{"formula": "Au3Cu4 intermetallic", "sg": "Fmmm", "xc": "GGA-PBEsol", "atomic volume [Å3/atom]": 13.8}
{"formula": "F1 Se1 Zn1", "sg": "C2", "xc": "r²SCAN", "atomic volume [Å3/atom]": 21.0}
{"formula": "Mo4Cr3 intermetallic", "sg": "I4/mmm", "xc": "r²SCAN+rVV10", "atomic volume [Å3/atom]": 13.8}
{"formula": "Sc2HfRu3 intermetallic", "sg": "P4/mmm", "xc": "MACE-MPA-0 (machine-learned potential)", "atomic volume [Å3/atom]": 16.8}